Calculations on Ti2W3S4Se6 in P3m1 with rVV10 yield a formation energy per atom of -0.70 eV atom⁻¹.

Calculations on Ca2AlCoO5 in P1 with PBEsol (remark: not the ground state) yield a formation energy per atom of -2.46 eV atom⁻¹.

Calculations on In2GaAlSbP3 in P1 with PBEsol yield a formation energy per atom of -0.25 eV atom⁻¹.

Calculations on In3GaSbAs3 in R3m with optB86b-vdW (remark: doubtful: it includes the strain energy of another functional's geometry) yield a formation energy per atom of -0.17 eV atom⁻¹.

With rVV10, we obtain for SbO2 in C2/m a formation energy per atom of -1.03 eV atom⁻¹. In experiments on Sb2O4 (phase not stated), the formation enthalpy is -907.5 kJ/mol, or -1.568 eV/atom (298 K).

With r²SCAN, we obtain for CuAgCdGeS2Te2 in P1 a formation energy per atom of -0.33 eV atom⁻¹.

Calculations on InGdPtGe2 in I-4m2 with SevenNet-l3i5 (machine-learned potential) yield a formation energy per atom of -0.48 eV atom⁻¹.

Calculations on MgZnPb2As4 in I-4 with AM05 (remark: doubtful: it includes the strain energy of another functional's geometry) yield a formation energy per atom of -0.04 eV atom⁻¹.

Calculations on LaMg2Cu2 in I4/mmm with HSE06 yield a formation energy per atom of -0.15 eV atom⁻¹.

With RPA@r2SCAN, we obtain for Zr2InN in R-3m a formation energy per atom of -1.13 eV atom⁻¹.

With HSE06, we obtain for TaWTi in Amm2 a formation energy per atom of 0.01 eV atom⁻¹.

Calculations on V2Pd in P4/nmm with r²SCAN yield a formation energy per atom of -0.20 eV atom⁻¹.